First-principles data

MoSSe (P63mc) was studied in rev-vdW-DF2, where its average volume per atom equals 19.5 Å3/atom.

Within PET-OMAD-S (machine-learned potential), VMoN2 (P-6m2, #187) (-0.5% isotropic strain within the (0001) plane) is found to have an average volume per atom of 9.0 Å3/atom.

Within MACE-MPA-0 (machine-learned potential), W3Ti (Cmmm, #65) is found to have an average volume per atom of 16.1 Å3/atom.

Within PBEsol, Sc2YN3 (I4/mmm, #139) is found to have an average volume per atom of 12.3 Å3/atom.